Simulation summary

## AlN:Mg,Hf (16.7 and 16.7 cat%, respectively), layered hexagonal structure with the layers fixed flat, in-plane cell vectors of the wurtzite phase's (0001) plane scaled by +1% biaxial strain, one special quasi-random Al32Mg8Hf8N48 cell
r2SCAN+rVV10 results
mean Bader charge on Al atoms: 2.52 e
mean Bader charge on Mg atoms: 1.70 e
mean Bader charge on Hf atoms: 2.32 e
mean Bader charge on N atoms: -2.35 e